DFT results

Ga3Zn6Sr2 in P-62m, (10-10) face, 20.0 Å thick film by r²SCAN+D3(BJ)-ATM (remark: doubtful: it includes the strain energy of another functional's geometry) => surface energy γ 0.88 J m⁻²
SnGe3Te4 in Pm, neutral Sn monovacancy, 32 atoms/cell by r²SCAN+rVV10 => avg. 1NN radial relaxation around the defect (+ outward, − inward) -0.045 Å, maximum atomic displacement in the host lattice 0.291 Å